First-principles data

When the reaction Mo(CO)6 → Mo(CO)5* + CO on bare amorphous HfO2 (1.19 nm² cell) is calculated with optB88-vdW//r2SCAN+rVV10 (remark: r2SCAN+rVV10 missed its lab check on barriers; one patch of a glass that a learned potential made), the E<sub>TS</sub> − E<sub>IS</sub>, with the adsorbed state as initial state (IS) is 0.91 eV and the apparent barrier (transition state vs. separated reactants) is -0.17 eV.

When the reaction AlH3(NMe3) → AlH3* + NMe3* (AlH3(NMe3) = trihydrido(trimethylamine)aluminium) on bare TiN(100) (1.16 nm² cell) is calculated with RPBE//r2SCAN+rVV10 (remark: r2SCAN+rVV10 missed its lab check on barriers; a lower path may exist; its electronic state is in doubt; the saddle may be that of another motion), the E<sub>TS</sub> − E<sub>IS</sub>, with the adsorbed state as initial state (IS) is 0.46 eV and the apparent barrier (transition state vs. separated reactants) is -0.41 eV.